When the surface reaction CH3Cl(ads) → CH3(ads) + Cl(ads) on ScSi(010) with mixed Sc/Si termination (c < a < b) is calculated with harmonic transition-state theory on r²SCAN+rVV10//rev-vdW-DF2 (remark: the same calculation in rev-vdW-DF2 missed its lab check on barriers; the program warned about an electronic state), the log10 of the forward rate constant in s⁻¹ (200 °C) is 11.1, the log10 of the forward rate constant in s⁻¹ (300 °C) is 11.3, the log10 of the forward rate constant in s⁻¹ (400 °C) is 11.5 and the log10 of the backward rate constant in s⁻¹ (300 °C, per site at unit coverages) is -13.9.
We ran HISS on the point defect P(O) in InGaZnO4 (indium gallium zinc oxide) (space group P2/m, #10) (with its cations ordered, on the O site with 3 In + 1 Zn neighbours at a mean 2.12 Å, net spin 0 μB at charge +7 and 1 μB at charge +6, in a metastable form at charge +7) (remark: it has rearranged away from the named sites; one charge is never the lowest (negative U); an unsure charge correction; one vibration describes it poorly; such values missed their lab check) and found that its Huang Rhys factor (charge +7, from the geometry of charge +6) is 110, its effective phonon energy (charge +7, along the +7/+6 configuration coordinate) is 12 meV and its effective phonon energy (charge +6, along the +7/+6 configuration coordinate) is 16 meV.
When MoOF4(ads) on Mo(321) is calculated with rev-vdW-DF2 (remark: this method missed its lab check; some starts fell apart, so it may be short-lived), the adsorption energy (negative if bound) is -4.41 eV and the formation energy (against Mo(s), HF(g), H2O(g) and H2(g)) is -5.66 eV.
We ran B2GP-PLYP-D3(BJ)//ωB97X-D3(BJ) on the gas-phase dissociative electron attachment e⁻ + SnH2(NMe2) → SnH2⁻ + NMe2 (remark: not checked against measurements) and found that its thermochemical threshold energy at 0 K is 0.52 eV.
We ran r²SCAN+rVV10 on Sn_Al at the 180° domain wall parallel to (10-10) in hexagonal wurtzite AlN (the zigzag inversion boundary IDB*, charge +1, one defect per 93 Å² of wall, wall moving held flat) (remark: not checked against measurements) and found that its barrier for the same area of wall without the defect is 3.109 eV.
We ran PBEsol (partly with r²SCAN force constants) + T-matrix and Boltzmann transport on interstitial Al in zinc-blende GaAs (space group F-43m) (charge +1, no free-carrier scattering, 1e20 defects/cm³) (remark: the same calculation in r2SCAN missed its lab check on dopants that give free carriers; the defect's scattering is probably a little low) and found that its lattice thermal conductivity at 300 K (with only the defect's force-constant change, as if it had no mass) is 20.8 W/(m K).
When an isolated neutral Zn–Lu atom pair (lowest electronic state found, classical scattering by the repulsive part of the potential, by centre-of-mass energy) is calculated with scalar-relativistic Hartree-Fock (remark: not checked against measurements), the momentum-transfer cross section (at 100 eV) is 4.36 Å², the momentum-transfer cross section (at 300 eV) is 2.75 Å², the momentum-transfer cross section (at 1000 eV) is 1.58 Å² and the momentum-transfer cross section (at 3000 eV) is 0.889 Å².
When an H atom (neighbours Zn at 1.68 Å (which has 3 O), Ga at 1.70 Å (4 O); nearest O at 2.44 and 2.52 Å; H at 1.94 Å) at an O vacancy holding two H (charge +1; as two H on metals; the missing O was bonded to 1 In, 1 Ga and 1 Zn; nearest metals Zn at 1.7 Å, Ga at 2.0 Å, In at 2.3 Å, Ga at 2.8 Å and Zn at 3.6 Å) in a-InGaZnO (In:Ga:Zn = 2:1:1) is calculated with HSE06 on r²SCAN geometries (remark: a learned potential made the glass; the structure isn't a minimum in HSE06; this form is never the stable one in HSE06), the isotropic ¹H hyperfine coupling is 400 MHz, the principal ¹H hyperfine value (smallest in size) is 395 MHz, the principal ¹H hyperfine value (middle in size) is 397 MHz and the principal ¹H hyperfine value (largest in size) is 408 MHz.
We ran a collision-limit estimate on ωB97M-V//PBE0-D3(BJ) on the gas-phase reaction In(SiMe3)Cl2 → InCl2 + SiMe3 (remark: not checked against measurements) and found that its log10 of an upper bound on the high-pressure rate constant in s⁻¹ (200 °C) is -12.9, its log10 of an upper bound on the high-pressure rate constant in s⁻¹ (300 °C) is -7.5 and its log10 of an upper bound on the high-pressure rate constant in s⁻¹ (400 °C) is -3.7.
When the dissociation of an isolated BeF2 molecule into BeF and F⁻ upon capture of a free electron is calculated with PBE0-D3(BJ)//ωB97X-D3(BJ) (remark: not checked against measurements), the thermochemical threshold energy at 0 K is 3.69 eV.
We ran rev-vdW-DF2 on r²SCAN+rVV10 geometries on Pb (single atom) / free-standing pristine hexagonal SiO2 bilayer (remark: not checked against measurements) and found that its barrier to pass through the sheet from where it lands is 1.97 eV.
When an extra Ca atom in amorphous SiO2 (mean over cells' lowest sites) is calculated with r²SCAN (remark: not checked against measurements; a learned potential made the glass), the transition level above valence band (+2/0) is 3.87 eV.
When a V(Si)-H(i) pair in elemental silicon-I (net spin 1 μB at charge 0 and 2 μB at charge -1) is calculated with r²SCAN (remark: the spin is unsure), the mass-weighted displacement ΔQ between the charge states (0/-1) is 3.23 amu^½ Å and the largest displacement of an atom between the charge states (0/-1) is 0.26 Å.
When the reaction MoOCl4 → MoOCl4* (with its Mo=O added across a bond of the surface's Si, which opens) on Si-H-terminated α-cristobalite SiO2(101) (4.9 groups/nm²) (1.63 nm² cell, gas at 10 Pa) is calculated with transition-state theory on ωB97M-V//r²SCAN+rVV10 (remark: r2SCAN+rVV10 missed its lab check on sticking probabilities; with estimated vibrations), the log10 of the rate constant of the reaction from the adsorbed state in s⁻¹ (250 °C) is -6.0.
We ran r²SCAN on polar orthorhombic (Pca21) ZrO2 with uncompensated vacancies on 1.56% of the O sites ((111) film at +2% biaxial strain, Zr32O63 cell, single domain, axis 1 the long one and 3 along the polarization as counted from fluorite) (remark: not checked against measurements) and found that its piezoelectric constant d33,f of a clamped film (along its normal) is -0.91 pm/V.
We ran ωB97M-V//ωB97X-D3(BJ) on the gas-phase dissociation Ge(OH)(Me-amd) → Ge(Me-amd) + OH (Me-amd: N,N'-dimethylacetamidinato) (remark: not checked against measurements) and found that its bond dissociation energy at 0 K is 4.15 eV.